r²SCAN+D3(BJ) predicts that In2GaTeSe2 in Cm has a harmonic mean of the directional hole effective masses of 0.227 m_0. vdW-DF-cx gives the (110) face of MnP-type VS (slab thickness = 8.3 Å) a vacuum work function of 4.24 eV. HSE06+D3(BJ) gives neutral interstitial Ga (Ga_i) in ordered GaTe0.375Se0.125S0.5 in P1 (32-atom supercell) a theoretical largest Eg near the Fermi energy of 1.458 eV and a theoretical occupied-unoccupied gap of 0.000 eV. r²SCAN+D3(BJ)+SOC gives the (010) surface of La5Ag4 in C2/m (4.0 Å film) a vacuum work function of 2.67 eV. optPBE-vdW gives the (001) surface of Zr3Zn2O in P4132 (5.4 Å film) a density of electronic states g(E) within roughly 0.2 eV on either side of the Fermi level of 0.857 states/eV per atom. r²SCAN+rVV10+SOC predicts that a neutral Al vacancy (next to 4 Ag and 6 Al) in YAg5Al7 in C2 (26-atom cell) has a density of electronic states g(E) within roughly 0.4 eV on either side of the Fermi level of 0.261 states/eV per atom. PBEsol+DMFT predicts that CoPt2Cu in P4/mmm has a maximum PM-phase persistent d-shell moment of 1.493 μ_B, a largest instantaneous d-electron local moment of 1.865 μ_B and a ratio of the quasiparticle effective mass to the band mass of 2.715. mBEEF predicts that the (110) face of Y3Co2Zn in P4/mmm (slab thickness = 4.7 Å) has a net magnetic moment μ of 0.25 Bohr magnetons per atom. LDA gives the (010) face of RhCoCuAl3 in Amm2 (slab thickness = 6.2 Å) a vacuum work function of 4.81 eV. PBEsol gives a neutral H interstitial in Ca4BiTe2I in I4/mmm (32-atom cell, from the pure elements) (remark: doubtful) a ΔEf of 0.90 eV. TASK predicts that the (001) face of LaCrF6 in Fm-3m (slab thickness = 12.6 Å) has a maximum atom-resolved spin moment of 3.010 μ_B. r²SCAN+SOC gives LaV2Si2C in P4/mmm a density of electronic states g(E) within roughly 0.4 eV on either side of the Fermi level of 0.611 states/eV per atom. HSE06 gives the (010) face of AuCu4 in Immm (slab thickness = 5.3 Å) (remark: doubtful) a vacuum work function of 4.32 eV. HSE06 predicts that Mn substituting for Fe in a sheet of FeNiTe (1 in 8) has a maximum atom-resolved spin moment of 4.185 μ_B. PBEsol gives MgCu3Ga2 in P6_3/mmc a cell volume per atom of 14.0 A^3/atom. PBEsol predicts that ordered W0.5Mo0.5Al in P4mm has a cell volume per atom of 15.1 A^3/atom.